First-principles data

transition-state theory on rev-vdW-DF2//r2SCAN+rVV10 run on monoclinic HfO2(-111) hydroxylated to 2.3 OH/nm² at terminal sites and 2.3 OH/nm² at bridging sites, reaction O-H* + Ru(dmbd)(CO)3 → O-Ru(CO)3(dmbd·H)* (Ru(dmbd)(CO)3 = tricarbonyl(2,3-dimethylbutadiene)ruthenium), 1.31 nm² supercell, gas pressure 10 Pa (remark: this method missed its lab check on sticking probabilities; a lower path may exist; the product can fall back, so it assumes a further step that takes 1 s; with estimated vibrations) finished: log10 of the net rate per site in s⁻¹ at 150 °C, ignoring competing reactions = -15.3, log10 of the net rate per site in s⁻¹ at 250 °C, ignoring competing reactions = -15.3, log10 of the net rate per site in s⁻¹ at 350 °C, ignoring competing reactions = -15.4, log10 of the net rate per site in s⁻¹ at 450 °C, ignoring competing reactions = -15.5
transition-state theory on HSE06-D3(BJ)//r2SCAN+rVV10 run on Si(100)-2×1 fully covered by H–Si–Si–OH dimers with the same orientation along the row, reaction Si-H* + RuCp2 → Si-Ru(C5H5)* + CpH (with further changes of bonds; RuCp2 = bis(cyclopentadienyl)ruthenium), 1.18 nm² supercell, gas pressure 10 Pa (remark: r2SCAN+rVV10 missed its lab check on sticking probabilities; other bonds change too) finished: log10 of the net rate per site in s⁻¹ at 150 °C, ignoring competing reactions = -19.1, log10 of the net rate per site in s⁻¹ at 250 °C, ignoring competing reactions = -15.3, log10 of the net rate per site in s⁻¹ at 350 °C, ignoring competing reactions = -12.7, log10 of the net rate per site in s⁻¹ at 450 °C, ignoring competing reactions = -10.8
transition-state theory on optB88-vdW//r2SCAN+rVV10 run on bare W(110), reaction Hf(NMe2)4 → C8H23HfN4* + H* (by C-H scission; Hf(NMe2)4 = tetrakis(dimethylamido)hafnium) at a full inhibitor layer of (3-aminopropyl)triethoxysilane (bound by APTES → SiC7H18NO2* + C2H5O*; 1.3 per nm²), 1.48 nm² cell, gas at 10 Pa (remark: not checked against measurements; a product has no bond to the surface, and might desorb; assumes that the H is carried off; its electronic state is in doubt; the reference layer relaxed to a lower form; with estimated vibrations) finished: log10 of the net rate per site in s⁻¹ at 150 °C, ignoring competing reactions = -17.7, log10 of the net rate per site in s⁻¹ at 250 °C, ignoring competing reactions = -15.7, log10 of the net rate per site in s⁻¹ at 350 °C, ignoring competing reactions = -14.2
transition-state theory on r2SCAN+rVV10 run on Si0.5Ge0.5(100)-(2×1):H (1 H per dimer atom), reaction Si-H* + SiCl4 → Si-Cl* + SiHCl3, 1.22 nm² supercell, gas pressure 10 Pa (remark: this method missed its lab check on sticking probabilities; one random arrangement of the alloy; with estimated vibrations) finished: log10 of the net rate per site in s⁻¹ at 150 °C, ignoring competing reactions = -15.6, log10 of the net rate per site in s⁻¹ at 250 °C, ignoring competing reactions = -12.6, log10 of the net rate per site in s⁻¹ at 350 °C, ignoring competing reactions = -10.5, log10 of the net rate per site in s⁻¹ at 450 °C, ignoring competing reactions = -9.0